Computed values

PET-OMat-S (machine-learned potential) run on In3Al2GaN6 (Cm), neutral Al-on-In antisite (site 1 of 2), 36-atom cell, from the pure elements finished: formation energy = -3.2 eV
PBE+D3(BJ) run on InGaS2 (R3m), neutral In-on-Ga antisite, 28-atom cell, from the pure elements finished: formation energy = 0.1 eV